Computed values

When ordered In0.625Ga0.375Te0.5Se0.5 (space group P3m1) (-1.5% biaxial strain in (0001), no Poisson relaxation) is calculated with rev-vdW-DF2, the strain energy per atom is 3.652 meV per atom and the direction-averaged in-plane stress σip (positive for tension) is -1.203 GPa.
When Mg3HfIr8 (space group P3m1) is calculated with DFT (PBEsol), the ΔHf is -0.37 eV per atom.
When intermetallic Ti4CoCu3 (space group I4mm) is calculated with EAM (force field) (remark: without LO-TO splitting), the maximum zone-center phonon frequency (no LO-TO splitting) is 283 cm⁻¹.
We ran r²SCAN+D3(BJ) on C28H22O2S4 (space group P21/c) (under 1 GPa pressure) (remark: doubtful: two programs disagree under rVV10) and found that its average electron effective mass is 2.29 m_e.